DFT results

methylated amorphous SiO2 (a model of SiOCH), with 2.8 Si-CH3 and 1.4 OH per nm², carrying the product of O-H* + Mo(PhEt)2 → O-Mo(PhEt)(PhEt·H)*, reaction Mo(PhEt)(PhEt·H)* + H2 → MoH(PhEt)* + PhEt·H2, 1.45 nm² cell, gas at 10 Pa
functional: transition-state theory on HSE06-D3(BJ)//r2SCAN+rVV10
remark: not checked against measurements; a lower path may exist; one patch of a glass that a learned potential made; the precursor's own reaction is doubtful; the slab may have a lower form
log10 of the site-normalised net rate (s⁻¹) at 150 °C, parallel reactions not considered: -8.4
log10 of the site-normalised net rate (s⁻¹) at 250 °C, parallel reactions not considered: -6.3
log10 of the site-normalised net rate (s⁻¹) at 350 °C, parallel reactions not considered: -4.9
log10 of the site-normalised net rate (s⁻¹) at 450 °C, parallel reactions not considered: -3.9

bare W(110), reaction Hf(NMe2)4 → Hf(NMe2)3* + NMe2* (Hf(NMe2)4 = tetrakis(dimethylamido)hafnium) at a full inhibitor layer of CF3C2H4SH (bound by CF3C2H4SH → C3H4SF3* + ½ H2; 6.1 per nm²), 1.48 nm² cell
functional: r2SCAN+rVV10
remark: not checked against measurements; a surface atom is drawn up, over an unknown barrier; from a constrained structure, not a true saddle
transition-state energy referenced to the reactants at infinite separation: 8.66 eV
activation barrier from the adsorbed state: 9.26 eV
ΔETS = ETS(with inhibitor) − ETS(without inhibitor), best site on each surface: 12.24 eV